DFT results

[HISS] Si dangling bond (backed by three C) with added NH2 near the interface of SiO2 on the polar faces of 4H-SiC, 0.8 Å into the 4H-SiC from interface 1, the Si face, (0001), of 4H-SiC against SiO2 (remark: one site in one model; the site was built around H, so may be tight; a lower structure may be missing; the passivant also bonds to other atoms; not checked against measurements): binding energy with respect to a gas-phase NH2 radical, positive when bound, with charge q = 0 before and after = 3.47 eV, binding energy (positive if bound) relative to a free NH2 radical (Fermi level at the VBM of 4H-SiC) = 1.48 eV, binding energy (positive if bound) relative to a free NH2 radical (Fermi level at mid-gap of 4H-SiC) = 3.31 eV, binding energy (positive if bound) relative to a free NH2 radical (Fermi level at the CBM of 4H-SiC) = 3.34 eV
[HISS] Si dangling bond (backed by two N and one O) with added NH2 near the interface of Si4O5N2 on Si(001), 1.9 Å into the amorphous Si4O5N2 from interface 1 (remark: one site in one model; the site was built around H, so may be tight; a lower structure may be missing; not checked against measurements): binding energy with respect to a gas-phase NH2 radical, positive when bound, with charge q = 0 before and after = 4.73 eV, binding energy (positive if bound) relative to a free NH2 radical (Fermi level at the VBM of Si) = 3.44 eV, binding energy (positive if bound) relative to a free NH2 radical (Fermi level at mid-gap of Si) = 4.14 eV, binding energy (positive if bound) relative to a free NH2 radical (Fermi level at the CBM of Si) = 4.73 eV
[HSE] SiO2/Si(001), Si dangling bond (backed by three Si, a model of the Pb1 centre) with added NH2 near the interface, 0.7 Å into the Si from interface 2 (remark: one site in one model; the site was built around H, so may be tight; a lower structure may be missing; not checked against measurements): binding energy with respect to a gas-phase NH2 radical, positive when bound, with charge q = 0 before and after = 3.69 eV, binding energy (positive if bound) relative to a free NH2 radical (Fermi level at the VBM of Si) = 3.69 eV, binding energy (positive if bound) relative to a free NH2 radical (Fermi level at mid-gap of Si) = 3.69 eV, binding energy (positive if bound) relative to a free NH2 radical (Fermi level at the CBM of Si) = 3.51 eV